Within r2SCAN+rVV10, the etch step (*C)3Si• + CH3F(g) → (*C)3SiF + CH3(g) (the dangling bond taking F from CH3F) on 4H-SiC(0001):H (1 H per top Si) (simulation cell of 0.98 nm²) (remark: on the hexagonally stacked one of this polytype's two terraces; charges from the smooth valence density) is found to have a transition-state Bader charge q of the reacting silicon atom of 2.43 e, a transition-state Bader charge q of the reacting carbon atom of 0.26 e and a transition-state Bader charge q of the reacting fluorine atom of -0.68 e. Within r2SCAN+rVV10, the ligand transfer F* + HBr → Br* + HF, which hands Br to a top Si atom (originally bonded to 3 N and 1 F) on β-Si3N4(0001) with 6.0 F and 6.0 NH per nm² (1.50 nm² cell) is found to have a transition-state Bader charge of the reacting Si atom of 3.06 e, a transition-state Bader charge of the reacting F atom of -0.79 e, a transition-state Bader charge of the reacting H atom of 0.64 e and a transition-state Bader charge of the reacting Br atom of -0.58 e.